Computed values

Within ωB97M-V//ωB97X-D3(BJ), the unimolecular decomposition of the free ReO2(OH) cation to O + ReO(OH)⁺ (remark: not checked against measurements) is found to have a dissociation energy at 0 K of 5.72 eV.
the gas-phase dissociation La(SMe)3⁻ → La(SMe)2⁻ (rearranged) + SMe was studied in ωB97M-V//ωB97X-D3(BJ) (remark: not checked against measurements), where its dissociation energy at 0 K equals 3.85 eV.
the gas-phase dissociation MoCp(allyl)⁺ → MoCp + allyl⁺ was studied in ωB97M-V//ωB97X-D3(BJ) (remark: not checked against measurements; a ground state's spin is unsure), where its dissociation energy at 0 K equals 5.73 eV.
the gas-phase dissociation n-C3F7I⁺ → C2F5 + CF2I⁺ (parent molecule: heptafluoro-1-iodopropane) was studied in ωB97M-V//ωB97X-D3(BJ) (remark: not checked against measurements), where its dissociation energy at 0 K equals 1.72 eV.
Within ωB97M-V//ωB97X-D3(BJ), the gas-phase dissociation Ta(OEt)4⁺ → Ta(OEt)3 + OEt⁺ (rearranged) (remark: not checked against measurements) is found to have a dissociation energy at 0 K of 5.68 eV.
the gas-phase unimolecular decomposition of the HfCl4(NH3) cation to the HfCl4 cation and neutral NH3 was studied in ωB97M-V//ωB97X-D3(BJ) (remark: not checked against measurements), where its dissociation energy at 0 K equals 2.35 eV.
Within ωB97M-V//ωB97X-D3(BJ), the formation of Zn(O2CH)⁺ by gas-phase elimination of atomic Cl from the rearranged molecular ion ZnCl(O2CH)⁺ (remark: not checked against measurements) is found to have a dissociation energy at 0 K of 1.90 eV.
the gas-phase dissociation SnMe3(GeH3)⁻ → SnMe2(GeH3) + CH3⁻ was studied in ωB97M-V//ωB97X-D3(BJ) (remark: not checked against measurements; the ion is at best metastable), where its dissociation energy at 0 K equals 2.73 eV.
Within ωB97M-V//ωB97X-D3(BJ), the gas-phase dissociation LaBr2(NH2)⁺ → LaBr2 + NH2⁺ (remark: not checked against measurements) is found to have a dissociation energy at 0 K of 6.76 eV.
Within ωB97M-V//ωB97X-D3(BJ), the gas-phase dissociation PCl2(NHMe)⁻ (in loosely held pieces) → PCl(NHMe) + Cl⁻ (remark: not checked against measurements) is found to have a dissociation energy at 0 K of 0.96 eV.
the gas-phase dissociation CuCp⁺ → Cu + Cp⁺ was studied in ωB97M-V//ωB97X-D3(BJ) (remark: not checked against measurements), where its dissociation energy at 0 K equals 3.18 eV.
Within ωB97M-V//ωB97X-D3(BJ), the gas-phase dissociation MoOCl(NEtMe)⁻ → MoO(NEtMe)⁻ + Cl (remark: not checked against measurements) is found to have a dissociation energy at 0 K of 5.03 eV.
the gas-phase dissociation InMe(dmp)⁺ → In(dmp)⁺ + CH3 (dmp: 3-dimethylaminopropyl) was studied in ωB97M-V//ωB97X-D3(BJ) (remark: not checked against measurements), where its dissociation energy at 0 K equals 2.75 eV.
Within ωB97M-V//ωB97X-D3(BJ), the gas-phase dissociation SnH2(thf)⁺ (in loosely held pieces) → SnH2 + THF⁺ (thf: tetrahydrofuran) (remark: not checked against measurements) is found to have a dissociation energy at 0 K of 3.25 eV.
the gas-phase dissociation Co(OAc)2⁺ → Co(OAc) + OAc⁺ (rearranged) was studied in ωB97M-V//ωB97X-D3(BJ) (remark: not checked against measurements), where its dissociation energy at 0 K equals 3.64 eV.
Within ωB97M-V//ωB97X-D3(BJ), the gas-phase dissociation MoCl2(NCMe)2⁺ → MoCl(NCMe)2⁺ + Cl (NCMe: acetonitrile) (remark: not checked against measurements) is found to have a dissociation energy at 0 K of 3.45 eV.